Crystal & Symmetry & Functional & Result \\
\hline
InMnK2Cl6 & P-1, triclinic & r2SCAN+U+rVV10 & nearest neighbours (Mn–Cl) 2.39 Å; nearest neighbours (In–Cl) 2.48 Å; nearest neighbours (K–Cl) 3.08 Å \\
Ba4GeN4 & P-1 & r2SCAN & nearest neighbours (Ge–N) 1.91 Å; nearest neighbours (Ba–N) 2.58 Å \\
FeTi3C & Cmcm, orthorhombic & r2SCAN & nearest neighbours (Ti–C) 2.11 Å; nearest neighbours (Ti–Fe) 2.56 Å \\
Pt5InSb & P4/mmm & r2SCAN & nearest neighbours (Pt–Sb) 2.68 Å; nearest neighbours (Pt–In) 2.84 Å; nearest neighbours (Pt–Pt) 2.84 Å \\
Ru5Mg3P4 & Pm, monoclinic & r2SCAN & nearest neighbours (Ru–P) 2.29 Å; nearest neighbours (Mg–P) 2.59 Å \\
Cu2PtLa2 & C2/m, monoclinic & r2SCAN & nearest neighbours (Cu–Cu) 2.40 Å; nearest neighbours (Pt–Cu) 2.57 Å; nearest neighbours (La–Pt) 3.01 Å \\
NiBSe3 & C2/m, monoclinic & r2SCAN+rVV10 & nearest neighbours (B–B) 1.69 Å; nearest neighbours (B–Se) 2.06 Å; nearest neighbours (Ni–Se) 2.39 Å \\
Ir4CaBa2Ge4 & Cmcm, orthorhombic & r2SCAN & nearest neighbours (Ir–Ge) 2.39 Å; nearest neighbours (Ca–Ir) 3.02 Å; nearest neighbours (Ba–Ge) 3.45 Å \\
Zn2CdK2S4 & C2/m, monoclinic & r2SCAN & nearest neighbours (Zn–S) 2.29 Å; nearest neighbours (Cd–S) 2.65 Å; nearest neighbours (K–S) 3.29 Å \\
dirhodium trioxide(II) & - & r2SCAN & nearest neighbours (Rh–O) 1.99 Å \\
RhW3V4 & Pmmm, orthorhombic & r2SCAN & nearest neighbours (V–W) 2.61 Å; nearest neighbours (V–Rh) 2.64 Å \\
Tl6PoO6 & R-3 & r2SCAN & nearest neighbours (Po–O) 2.07 Å; nearest neighbours (Tl–O) 2.48 Å \\
NaMgMoF6 & P-31c & r2SCAN+U & nearest neighbours (Mg–F) 1.99 Å; nearest neighbours (Mo–F) 2.07 Å; nearest neighbours (Na–F) 2.31 Å \\
Pt3Ni4Fe & C2/m, monoclinic & r2SCAN & nearest neighbours (Fe–Ni) 2.52 Å; nearest neighbours (Ni–Pt) 2.58 Å \\
MoPaSrO6 & P-31c, trigonal & r2SCAN & nearest neighbours (Mo–O) 1.97 Å; nearest neighbours (Pa–O) 2.17 Å; nearest neighbours (Sr–O) 2.56 Å \\
CH3NH3InCl3 & Pm & r2SCAN+rVV10 & nearest neighbours (N–H) 1.02 Å; nearest neighbours (H–C) 1.09 Å; nearest neighbours (H–Cl) 2.31 Å; nearest neighbours (In–Cl) 2.66 Å \\
ZnNaKO2 & C2/c, monoclinic & r2SCAN & nearest neighbours (Zn–O) 1.97 Å; nearest neighbours (Na–O) 2.25 Å; nearest neighbours (K–O) 2.76 Å \\
SnNpInCl6 & P-31c, trigonal & r2SCAN+U & nearest neighbours (Np–Cl) 2.77 Å; nearest neighbours (Sn–Cl) 2.84 Å; nearest neighbours (In–Cl) 3.20 Å \\
Ga5ZnMg6 & Cmmm, orthorhombic & r2SCAN & nearest neighbours (Mg–Ga) 2.89 Å; nearest neighbours (Mg–Zn) 2.90 Å; nearest neighbours (Ga–Ga) 2.93 Å \\
Sc4GaC2Sb & P-6m2 & r2SCAN & nearest neighbours (Sc–C) 2.26 Å; nearest neighbours (Sc–Ga) 3.02 Å; nearest neighbours (Sc–Sb) 3.11 Å \\
roterbärite (PdCuBiSe3) & - & r2SCAN & nearest neighbours (Cu–Se) 2.38 Å; nearest neighbours (Pd–Se) 2.46 Å; nearest neighbours (Bi–Se) 2.77 Å \\
PdTlH2F8 & P-1, triclinic & r2SCAN+rVV10 & nearest neighbours (H–F) 1.06 Å; nearest neighbours (Pd–F) 1.97 Å; nearest neighbours (Tl–F) 2.15 Å \\
Al3Ag2Y2 & C2/m, monoclinic & r2SCAN & nearest neighbours (Al–Al) 2.66 Å; nearest neighbours (Ag–Al) 2.67 Å; nearest neighbours (Y–Ag) 3.07 Å \\
PtZr3P & Cmcm, orthorhombic & r2SCAN & nearest neighbours (Zr–P) 2.54 Å; nearest neighbours (Zr–Pt) 2.75 Å \\